Na7Ga9S16 (space group P1) by r2SCAN+rVV10 -> bulk modulus 37 GPa
(010) Mg2O6TaY surface (space group Pc, monoclinic), against: SiC by HSE06, as a correction to r2SCAN -> ionisation energy by HSE06 8.17 eV, electron affinity by HSE06 2.21 eV
Cu2KPS4 (space group P3_221, trigonal) by HSE06 -> calculated band gap 3.0 eV
Pd13Be11Ga2 (space group Immm) by r2SCAN -> volume 12 Å³/atom
Fe3Ni4Sb4 (space group P-43m, cubic) by r2SCAN -> density 7.58 g/cm³, energy above competing phases 120 meV/atom, cohesive energy 3.96 eV/atom, states at Fermi level 0.30 per eV per atom
(110) CsCl-type CoHf surface by r2SCAN -> surface energy 2.2 J/m2
Li3SiTe3 (space group P-31m, trigonal) by r2SCAN+rVV10 -> calculated band gap 1.6 eV
AlGeTi6 (space group P-6m2, hexagonal) by r2SCAN -> formation energy -0.4 eV/atom
B2O11Sn4 (space group P-1, triclinic) by r2SCAN -> bulk modulus 170 GPa
CuHgTeI (space group Pna21) by r2SCAN+rVV10 -> density 7.03 g/cm³, energy above competing phases 35 meV/atom, cohesive energy 2.39 eV/atom
BaLa2Al2TiO9 (space group P3c1) by r2SCAN -> bulk modulus 190 GPa
CaCo2La2O8Th (space group P4/mmm, tetragonal) by HSE06 -> volume 14 Å³/atom
B32F3Mg8Sc24 (space group P3m1, trigonal) by r2SCAN -> formation energy -0.9 eV/atom
GeNb3S3 (space group P6_3/m, hexagonal) by a learned potential, on a structure that the potential relaxed and DFT didn't -> volume by a learned potential, on a structure that it relaxed and DFT didn't 19.91 Å³ per atom, formation energy by a learned potential, on a structure that it relaxed and DFT didn't -0.956 eV per atom, energy above rivals by a learned potential, on a structure that it relaxed and DFT didn't 120 meV per atom
CaSb2U (space group R-3m, rhombohedral) by r2SCAN -> bulk modulus 50 GPa
Cr2O6Sn (space group P4_2/mnm, tetragonal) by r2SCAN -> shear modulus 110 GPa, Young's modulus 286 GPa
Cu2GeSe2S (space group Imm2) by r2SCAN -> net magnetic moment 0.0 μB/atom
(0001) CNb2Tl surface (space group R-3m, rhombohedral) by r2SCAN (remark: on (0001), next to Tl) -> barrier to splitting gaseous H2O in r2SCAN 1.17 eV, barrier to splitting adsorbed H2O in r2SCAN 1.39 eV, transition-state energy for splitting H2O in r2SCAN 1.17 eV, energy of H2O's fragments side by side in r2SCAN 0.74 eV
O7RaSi3 (space group P2_1, monoclinic), H_i defect by r2SCAN, against HSE06's band edges -> defect's donor level, below the conduction-band bottom 1.84 eV, defect's acceptor level, above the valence-band top 4.58 eV, defect's deepest level, from the nearer band edge 1.84 eV, formation energy of interstitial H⁺ at the valence-band top, from H2 gas -2.60 eV
TlAg7CuMg16Ga7S32 (space group P-42m) by r2SCANh -> net magnetic moment 0.0 μB/atom
ordered WSe1.5S0.5 (space group Pnma, orthorhombic) by r2SCAN -> shear modulus 28 GPa, Young's modulus 67 GPa
ThSiC2 (space group P21/c) by HSE06 -> calculated band gap 1.6 eV
Ca7Cl4Cu6O12Y (space group Amm2, orthorhombic) by r2SCAN+rVV10 -> net magnetic moment 0.0 μB/atom
ZrNbTe4 (space group P2/m) by r2SCAN+D4 -> density 6.60 g/cm³, energy above competing phases 45 meV/atom, states at Fermi level 0.52 per eV per atom